the Σ3 (55-1)/(117)[1-10] asymmetric tilt grain boundary in fcc Au; RPBE (remark: the same calculation in r2SCAN missed its lab check; sensitive to the k-points); E<sub>GB</sub>: 0.188 J m-2